Simulation summary

With r²SCAN, we obtain for a Ga atom (bonded to 4 O; 2.69 Å from the defect) at an O vacancy (charge +2; the missing O was bonded to 2 In, 1 Ga and 1 Zn; nearest metals In at 2.3 Å, Zn at 2.4 Å, In at 2.4 Å, Ga at 2.7 Å and Zn at 3.2 Å) in amorphous InGaZnO<sub>4</sub> quenched at 3 K/ps (remark: such values missed their lab check; a learned potential made the glass) a ⁷¹Ga NMR quadrupolar coupling parameter C_Q of 33.6 MHz and a quadrupolar asymmetry parameter η<sub>Q</sub> of 0.51.